{"formula": "a-InGaZnO4", "case": "O atom (bonded to 1 In and 2 Zn; 2.97 Å from the defect) at an O vacancy holding one H (charge -1; as H on metal; the missing O was bonded to 1 In, 1 Ga and 1 Zn; nearest metals In at 1.6 Å, Ga at 1.7 Å, Zn at 2.5 Å, Zn at 2.7 Å and Ga at 3.7 Å)", "xc": "LAK on r2SCAN geometries", "remark": "such values missed their lab check; a learned potential made the glass; metals trap two of the electrons, and in HSE06 such forms are almost never as stable as charge +1; the sign means little, as η is near 1", "oxygen-17 quadrupolar coupling C_Q [MHz]": 4.47}
{"formula": "amorphous In-Ga-Zn oxide (In:Ga:Zn = 1:3:2)", "case": "O atom (bonded to 1 In, 1 Ga and 1 Zn at 1.85 to 2.09 Å), defect-free, quenched sample 2", "xc": "r2SCAN with semicore states", "remark": "such values missed their lab check; a learned potential made the glass", "oxygen-17 quadrupolar coupling C_Q [MHz]": 4.43}
{"formula": "amorphous In-Ga-Zn-O (In:Ga:Zn = 1:1:2)", "case": "O atom (bonded to 1 In, 1 Ga and 2 Zn at 1.92 to 2.12 Å), quenched sample no. 2, free of defects", "xc": "r²SCAN", "remark": "such values missed their lab check; a learned potential made the glass", "oxygen-17 quadrupolar coupling C_Q [MHz]": -2.00, "quadrupolar asymmetry": 0.41}
{"formula": "amorphous In-Ga-Zn-O (In:Ga:Zn = 1:4:1)", "case": "O atom (bonded to 1 In and 2 Ga; 2.85 Å from the defect) at an O vacancy holding one H (charge +1; as H on metal; the missing O was bonded to 1 In and 2 Ga; nearest metals Ga at 1.9 Å, In at 2.5 Å, Ga at 2.9 Å, Ga at 2.9 Å and Ga at 3.3 Å)", "xc": "r²SCAN", "remark": "such values missed their lab check; a learned potential made the glass", "oxygen-17 quadrupolar coupling C_Q [MHz]": 4.46, "quadrupolar asymmetry": 0.35}